Calculated properties

- rhombohedral Al2NP (space group R3m, rhombohedral), -3% [1-100] uniaxial strain, lateral dimensions fixed: DFT-PBEsol energy relative to the unstrained cell 7.882 meV/atom, uniaxial stress, positive in tension -5.891 GPa
- monoclinic SnGeSi2O8 (space group C2, monoclinic), +3% (001) biaxial strain, out-of-plane dimension fixed: DFT (LDA) (remark: doubtful: it includes the strain energy of another functional's geometry) energy relative to the unstrained cell 16.62 meV/atom
- marcasite-type ruthenium diphosphide, +3% [100] uniaxial strain, lateral dimensions fixed: MACE-MPA-0+D3(BJ) (machine-learned potential) energy relative to the unstrained cell 14.14 meV/atom, uniaxial stress, positive in tension 10.29 GPa
- GaSbSe2Te, two-dimensional (2D) nanosheet, under an in-plane biaxial strain of +3%: DFT-PBE energy relative to the unstrained cell 12.41 meV/atom, mean in-plane stress, positive in tension 2.300 N/m
- orthorhombic PbSi2Ge3 (space group C222, orthorhombic), +3% (010) biaxial strain, out-of-plane dimension fixed: PET-OMAD-S (machine-learned potential) energy relative to the unstrained cell 16.81 meV/atom, mean in-plane stress, positive in tension 3.519 GPa
- hexagonal Na6SbBi (space group P-6m2, hexagonal), uniaxial strain ε = -0.5% along [1-100]: DFT (LDA) energy relative to the unstrained cell 0.033 meV/atom, uniaxial stress, positive in tension -0.199 GPa
- triclinic Zr2TiHfO8 (space group P-1, triclinic), biaxially strained by -1.5% in the (001) plane: MACE-MPA-0 (machine-learned potential) energy relative to the unstrained cell 5.630 meV/atom, mean in-plane stress, positive in tension -4.892 GPa
- zinc selenide, biaxially strained by +1% in the (111) plane: PBE+D3(BJ) energy relative to the unstrained cell 1.506 meV/atom, mean in-plane stress, positive in tension 1.260 GPa
- beta-silicon nitride, biaxially strained by -0.8% in the (10-10) plane: non-SCC DFTB (tight binding) energy relative to the unstrained cell 2.083 meV/atom, mean in-plane stress, positive in tension -4.008 GPa
- covellite copper(II) sulfide, +3.6% [0001] uniaxial strain, lateral dimensions fixed: MACE-MPA-0 (machine-learned potential) energy relative to the unstrained cell 10.47 meV/atom, uniaxial stress, positive in tension 5.090 GPa
- In4GaAlP6 (space group Cm), +3.38% shear strain between [001] and [010]: r2SCAN+D3(BJ) energy relative to the unstrained cell 2.212 meV/atom, shear stress 0.892 GPa
- L10 MnPt, uniaxial strain ε = +2% along [001]: PET-OMat-S (machine-learned potential) (remark: doubtful: it relaxed to a cell whose proportions differ from the given one's by over 8%) energy relative to the unstrained cell 2.153 meV/atom, uniaxial stress, positive in tension 2.340 GPa
- wurtzite InN (space group P63mc), +1.5% shear strain between [11-20] and [0001]: PET-OMAD-S (machine-learned potential) energy relative to the unstrained cell 0.482 meV/atom, shear stress 0.656 GPa
- marcasite-type RuSb2 (space group Pnnm), +1% biaxial strain in the (001) plane: PET-OMat-S+D3(BJ) (machine-learned potential) energy relative to the unstrained cell 4.329 meV/atom, mean in-plane stress, positive in tension 3.203 GPa
- rhombohedral Nb2LiNaO6 (space group R3, rhombohedral), biaxially strained by -0.8% in the (0001) plane: PET-OMAD-S+D3(BJ) (machine-learned potential) energy relative to the unstrained cell 1.521 meV/atom, mean in-plane stress, positive in tension -2.621 GPa
- orthorhombic Al4Cu2NiPt (space group Pmmm, orthorhombic), biaxially strained by -2% in the (001) plane: MACE-MPA-0 (machine-learned potential) (remark: doubtful: it relaxed to a cell whose proportions differ from the given one's by over 8%) energy relative to the unstrained cell 3.628 meV/atom, mean in-plane stress, positive in tension -1.965 GPa
- monoclinic TiZrHf2O8 (space group Pm, monoclinic), uniaxial strain ε = -0.8% along [010]: DFT-PBEsol energy relative to the unstrained cell 0.551 meV/atom, uniaxial stress, positive in tension -1.722 GPa
- tetragonal RuTiBa2O6 (space group P4/mmm, tetragonal), biaxially strained by -2% in the (001) plane: DFT-PBEsol (remark: doubtful) energy relative to the unstrained cell 12.66 meV/atom
- monoclinic W4Se7Te (space group Cm, monoclinic), biaxially strained by -2.4% in the (100) plane: PET-OMat-S+D3(BJ) (machine-learned potential) energy relative to the unstrained cell 16.00 meV/atom, mean in-plane stress, positive in tension -5.414 GPa
- trigonal MoSSe (space group P-3m1, trigonal), biaxially strained by -1.5% in the (0001) plane: GFN1-xTB (tight binding) (remark: doubtful: it relaxed to a cell whose proportions differ from the given one's by over 8%) energy relative to the unstrained cell 4.646 meV/atom, mean in-plane stress, positive in tension -2.657 GPa
- orthorhombic Fe4RbCsAs4 (space group Cmmm, orthorhombic), biaxially strained by -1.2% in the (100) plane: PET-OMat-S (machine-learned potential) energy relative to the unstrained cell 1.474 meV/atom, mean in-plane stress, positive in tension -0.953 GPa
- orthorhombic ZnMgSiO4 (space group Imma, orthorhombic), uniaxial strain ε = +1.2% along [010]: rigid-ion Morse (force field) energy relative to the unstrained cell 1.090 meV/atom, uniaxial stress, positive in tension 3.030 GPa
- Cs2CuF6 (space group Fm-3m), -2% uniaxial strain along [111]: vdW-DF-cx (remark: doubtful) energy relative to the unstrained cell 9.786 meV/atom, uniaxial stress, positive in tension -0.355 GPa
- MgSiO3 (space group R32), -2.4% uniaxial strain along [1-100]: MACE-MPA-0+D3(BJ) (machine-learned potential) energy relative to the unstrained cell 4.985 meV/atom, uniaxial stress, positive in tension -7.758 GPa